When the orthorhombic ordered PtGe0.5Si0.5(0 1 0) surface in Pmc21, orthorhombic (slab thickness = 18.2 Å) is calculated with DFT (PBE), the surface energy σ is 1.59 J/m2.